Computed values

Within PBE, InGa2Al3P6 (P31m, No. 157) is found to have a harmonic mean of the directional hole effective masses of 0.295 m0, a shear modulus (VRH average) of 45.16 GPa, an aggregate Young's modulus Y (VRH) of 113.2 GPa, a C11 of 143.0 GPa and a C12 of 50.99 GPa.
ordered NaBiS1.5Te0.5 (Cm, No. 8) (uniaxially strained by +0.8% along [100]) was studied in PBEsol+D3, where its harmonic mean of the directional hole effective masses equals 0.715 m0.
Within PBE, Be3ZnS2Se2 (R3m, No. 160) is found to have a harmonic mean of the directional hole effective masses of 0.440 m0.
Within PBEsol, alpha-B (R-3m) (+2.4% shear strain between [1-100] and [0001]) is found to have a harmonic mean of the directional hole effective masses of 0.279 m0, a ΔE vs. the undeformed cell of 2.662 meV per atom and a τ_shear of 4.968 GPa. In the lab, unstrained B (β-rhombohedral, R-3m) shows a hole mass of 1.8 m_e.
Within PBEsol, Ga6Al2P7As (P3m1) (+2.25% biaxial strain in the (0001) plane) is found to have a harmonic mean of the directional hole effective masses of 0.311 m0, a ΔE vs. the undeformed cell of 11.59 meV per atom and a mean biaxial stress (tension positive) of 4.000 GPa.
Mg3Cd3SeTe5 (P3m1, No. 156) was studied in r2SCAN, where its harmonic mean of the directional hole effective masses equals 0.369 m0.
Sn3PO4F3 (R3, No. 146) (uniaxially strained by -0.8% along [1-100]) was studied in PBE (remark: doubtful), where its harmonic mean of the directional hole effective masses equals 3.779 m0.
Within PBE, PbSO4 (Pmn21) (remark: doubtful) is found to have a harmonic mean of the directional hole effective masses of 0.731 m0.
Within r2SCAN, MgCdZnO3 (P2_1, No. 4) ((001) plane strained biaxially by -3%) (remark: doubtful) is found to have a harmonic mean of the directional hole effective masses of 0.907 m0.
Within PBE, Ge2Sb2S5 (P-3m1, No. 164) is found to have a harmonic mean of the directional hole effective masses of 0.364 m0.
BiInS2Te (Imm2) (at 2 GPa) was studied in LDA (remark: doubtful), where its harmonic mean of the directional hole effective masses equals 0.787 m0.
cubic Hf3N4 (I-43d) (+1% biaxial strain in the (111) plane) was studied in PBE, where its harmonic mean of the directional hole effective masses equals 0.513 m0 and its mean biaxial stress (tension positive) equals 3.495 GPa.
ordered In0.5Al0.5P0.75As0.25 (R3m, No. 160) ((0001) plane strained biaxially by -1.2%) was studied in PBE, where its harmonic mean of the directional hole effective masses equals 0.221 m0, its ΔE vs. the undeformed cell equals 3.274 meV per atom and its mean biaxial stress (tension positive) equals -1.818 GPa.
ordered AlP0.5As0.5 (R3m, No. 160) was studied in PBE, where its harmonic mean of the directional hole effective masses equals 0.285 m0.
Within r2SCAN+rVV10, Sr2BiNbO6 (Amm2, No. 38) is found to have a harmonic mean of the directional hole effective masses of 1.292 m0.
Within LDA, ordered PbS0.25Se0.75 (Pmm2, No. 25) (remark: doubtful: the gap is so narrow that the bands may be inverted) is found to have a harmonic mean of the directional hole effective masses of 0.106 m0.
ordered Sc0.5Al0.5N (P4/mmm, No. 123) (+3% [100]/[001] shear strain) was studied in optB86b-vdW, where its harmonic mean of the directional hole effective masses equals 0.324 m0, its ΔE vs. the undeformed cell equals 5.667 meV per atom and its τ_shear equals 6.017 GPa.
Within PBEsol, CsCu2Cl3 (Cmcm, No. 63) is found to have a harmonic mean of the directional hole effective masses of 3.084 m0.
Within r2SCAN, MnGa2O4 (Fd-3m) (remark: doubtful) is found to have a harmonic mean of the directional hole effective masses of 3.590 m0.
Be3CdS3Se (R3m, No. 160) was studied in PBE+D3, where its harmonic mean of the directional hole effective masses equals 0.473 m0.
Within PBE, YGaN2 (P-4m2, No. 115) (uniaxially strained by -0.75% along [001]) is found to have a harmonic mean of the directional hole effective masses of 1.480 m0, a ΔE vs. the undeformed cell of 0.201 meV per atom and a uniaxial stress (tension positive) of -0.545 GPa.
Mg5ZnP2BiAs (Amm2, No. 38) was studied in r2SCAN+D3(BJ) (remark: doubtful), where its harmonic mean of the directional hole effective masses equals 0.323 m0.
Within WC, SrAgSCl (P4/nmm, No. 129) is found to have a harmonic mean of the directional hole effective masses of 0.818 m0.
anhydrite (CaSO4) (Cmcm) (-0.5% biaxial strain in the (100) plane) was studied in PBEsol (remark: doubtful), where its harmonic mean of the directional hole effective masses equals 3.606 m0.